Calculated properties

PBEsol run on CoNiAl2 intermetallic (P4/mmm, No. 123), (110) surface plane, slab thickness = 4.1 Å (remark: doubtful: it includes the strain energy of another functional's geometry) finished: E_surf = 2.30 J m⁻²
PBE run on magnesium hafnium oxide (MgHf2O5) (Cmcm, No. 63), (001) surface plane, slab thickness = 10.5 Å finished: E_surf = 1.61 J m⁻²
WC run on Al2S3 (R-3c), (0001) surface, 5.4 Å film (remark: doubtful: it includes the strain energy of another functional's geometry) finished: E_surf = 0.55 J m⁻²
LDA run on Ag2CuAl intermetallic (Cm, No. 8), (010) surface plane, slab thickness = 8.9 Å (remark: doubtful: it includes the strain energy of another functional's geometry) finished: E_surf = 1.68 J m⁻²
MACE-MPA-0 (machine-learned potential) run on BaZrGe2 (Pmn21), (100) surface, 7.8 Å film finished: E_surf = 0.58 J m⁻²
MACE-MPA-0 (machine-learned potential) run on HfGeO4 (100) (Cmmm, No. 65), slab thickness = 6.5 Å finished: E_surf = 0.51 J m⁻²
SevenNet-0 (machine-learned potential) run on TaPbSe2 (P-6m2), (11-20) surface, 6.8 Å film finished: E_surf = 0.54 J m⁻²
Tersoff (force field) run on alpha-cristobalite SiO2 (100), slab thickness = 12.7 Å finished: E_surf = 1.98 J m⁻²; vs observed: SiO2 (phase not stated): mean surface energy = 0.287 J/m²